{"formula": "Co3O4", "sg": "Fd-3m", "observed": "formation enthalpy = -887.6 kJ/mol (298 K)", "xc": "r2SCAN+U", "formation energy [eV per atom]": -1.31}
{"formula": "ordered W1.5Mo1.5Co2BeC", "sg": "F-43m", "xc": "PBEsol", "formation energy [eV per atom]": -0.18}
{"formula": "NaSbBrF3", "sg": "R-3", "xc": "r2SCAN", "formation energy [eV per atom]": -2.22}
{"formula": "AuTa3Sr", "sg": "Pmma", "xc": "r2SCAN", "formation energy [eV per atom]": -0.28}
{"formula": "TiZr3N5", "sg": "Cmcm", "xc": "r2SCAN", "formation energy [eV per atom]": -1.82}
{"formula": "SnAlFe2", "sg": "P-3m1", "xc": "r2SCAN", "formation energy [eV per atom]": -0.11}
{"formula": "ScYTe3", "sg": "P63/mmc", "xc": "r2SCAN+rVV10", "formation energy [eV per atom]": -1.39}
{"formula": "PtY2As2", "sg": "R-3m", "xc": "r2SCAN", "formation energy [eV per atom]": -1.54}
{"formula": "AlPt3O2", "sg": "P-3m1", "xc": "r2SCAN", "formation energy [eV per atom]": -1.43}
{"formula": "Al4Ni3Co", "sg": "Im-3m", "xc": "r2SCAN", "formation energy [eV per atom]": -0.65}
{"formula": "Lu4O5", "sg": "C2/m", "xc": "r2SCAN", "formation energy [eV per atom]": -3.48}
{"formula": "RbNaLiMn3P3", "sg": "P4mm", "xc": "r2SCAN+rVV10", "formation energy [eV per atom]": -0.70}
{"formula": "Zr4C3", "sg": "I41/acd", "xc": "r2SCAN", "formation energy [eV per atom]": -0.94}
{"formula": "ordered BiTe0.5Se2.5", "sg": "R-3m", "xc": "r2SCAN+rVV10", "formation energy [eV per atom]": -0.27}
{"formula": "ScAl3N4", "sg": "Pm-3m", "xc": "r2SCAN", "formation energy [eV per atom]": -1.46}
{"formula": "GeV2S7", "sg": "P1", "xc": "r2SCAN+rVV10", "formation energy [eV per atom]": -0.60}
{"formula": "Sr4O6S2", "sg": "P1", "xc": "r2SCAN", "formation energy [eV per atom]": -2.54}
{"formula": "CrBa2S4", "sg": "Pnma", "xc": "HSE06", "formation energy [eV per atom]": -1.62}
{"formula": "WN2", "sg": "P63/mmc", "xc": "r2SCAN", "formation energy [eV per atom]": 0.29}
{"formula": "ThFe12O20", "sg": "F23", "xc": "r2SCAN", "formation energy [eV per atom]": -1.74}
{"formula": "Al2MgGeO6", "sg": "R-3", "xc": "r2SCAN", "formation energy [eV per atom]": -2.77}
{"formula": "CaC2", "sg": "P-1", "observed": "CaC2 (C11, I4/mmm): formation enthalpy = -59.8 kJ/mol (298 K)", "xc": "r2SCAN", "formation energy [eV per atom]": -0.14}
{"formula": "Sm4Ba3O9", "sg": "R3", "xc": "r2SCANh", "formation energy [eV per atom]": -3.37}
{"formula": "HfAuO3", "sg": "Pmmm", "xc": "r2SCAN", "formation energy [eV per atom]": -2.23}
{"formula": "Y2Cu2MgS5", "sg": "P21/c", "xc": "r2SCAN+rVV10", "formation energy [eV per atom]": -1.59}
{"formula": "Ga2SnO3", "sg": "P-3m1", "xc": "r2SCAN+rVV10", "formation energy [eV per atom]": -1.44}
{"formula": "Co2Cu3Sr2N3", "sg": "Pc", "xc": "r2SCAN", "formation energy [eV per atom]": -0.31}
{"formula": "BaFe2O3(OH)2·9H2O", "sg": "P-1", "xc": "r2SCAN+rVV10", "formation energy [eV per atom]": -1.26}
{"formula": "CaNaSb", "sg": "F-43m", "xc": "r2SCANh", "formation energy [eV per atom]": -0.98}
{"formula": "PtSrAs2O5", "sg": "Pnma", "xc": "r2SCAN", "formation energy [eV per atom]": -1.70}
{"formula": "Be5Mn3Nb4", "sg": "P-6m2", "xc": "r2SCAN", "formation energy [eV per atom]": -0.13}
{"formula": "RhBiO3", "sg": "Cmcm", "xc": "SCAN", "formation energy [eV per atom]": -1.08}